Calculated properties

- cubic yttria, F_O defect, charge 0, spin 1/2, about C1 symmetry, nucleus: Y with 6 O at 2.24 to 2.37 Å, 3.72 Å from the atom with the most spin: DD-PBE0 on HSE06 geometries (remark: hardly checked against measurements for such a metal; this charge is never the stable one; the orbital term is left out, and may be large; the isotropic part lacks core polarization) isotropic ⁸⁹Y hyperfine coupling a -21.3 MHz, axial ⁸⁹Y hyperfine coupling b (A∥ = a + 2b) -2.74 MHz